Calculated properties

Calculations on Mg on Al's site next to Mg on Al's site in alpha-Al2O3 [R-3c] (charge 0, spin 1, about Ci symmetry, nucleus: O with 4 Al at 1.85 to 2.00 Å, 2.62 Å from the atom with the most spin, mean of 2 alike) with r2SCAN on HSE06 geometries (remark: in a test radical the isotropic part was over 25% off the all-electron value) yield an isotropic ¹⁷O hyperfine coupling a of -1.27 MHz and an axial ¹⁷O hyperfine coupling b (A∥ = a + 2b) of -2.87 MHz.

With DD-PBE0 on HSE06 geometries, we obtain for Ta on Zr's site in monoclinic ZrO2 [P21/c] (charge 0, spin 1/2, about C1 symmetry, nucleus: O with 1 Ta at 2.01 Å and 2 Zr at 2.10 to 2.16 Å, 2.01 Å from the atom with the most spin) an isotropic ¹⁷O hyperfine coupling a of 4.27 MHz, an axial ¹⁷O hyperfine coupling b (A∥ = a + 2b) of -2.60 MHz, a quadrupole coupling eQVzz/h of ¹⁷O of -1.48 MHz and a net spin on the atom (in its Voronoi cell) of 0.026 electrons.

Calculations on a Cu–La defect pair (Cu_i–La_Hf) in monoclinic hafnia [#14] (charge +1, spin 1/2, about C1 symmetry, nucleus: O with 1 Cu at 1.91 Å, 2 Hf at 2.14 to 2.15 Å and 1 La at 2.42 Å, 1.91 Å from the atom with the most spin) with PBEsol on HSE06 geometries yield an isotropic ¹⁷O hyperfine coupling a of -23.3 MHz, an axial ¹⁷O hyperfine coupling b (A∥ = a + 2b) of -18.6 MHz and a net spin on the atom (in its Voronoi cell) of 0.112 electrons.

Calculations on a vacancy of Ge next to a vacancy of O in α-quartz GeO2 [P3121] (charge +1, spin 1/2, about C1 symmetry, nucleus: O with 1 O at 1.45 Å and 1 Ge at 1.81 Å, part of the defect, 2.82 Å from the atom with the most spin) with r2SCAN on HSE06 geometries (remark: in a test radical the isotropic part was over 25% off the all-electron value) yield an isotropic ¹⁷O hyperfine coupling a of -10.6 MHz and an axial ¹⁷O hyperfine coupling b (A∥ = a + 2b) of -4.91 MHz.

Calculations on Be on Ga's site next to Zr on Ga's site in beta-Ga2O3 [C2/m] (charge +1, spin 1/2, on the Ga site with 4 O at a mean 1.84 Å and the Ga site with 6 O at a mean 2.00 Å, about C1 symmetry, nucleus: O with 1 Be at 1.60 Å and 2 Ga at 1.83 to 1.94 Å, 2.66 Å from the atom with the most spin) with DD-PBE0 on HSE06 geometries yield an isotropic ¹⁷O hyperfine coupling a of -3.23 MHz, an axial ¹⁷O hyperfine coupling b (A∥ = a + 2b) of -4.11 MHz, a quadrupole coupling eQVzz/h of ¹⁷O of 5.57 MHz and a net spin on the atom (in its Voronoi cell) of 0.021 electrons.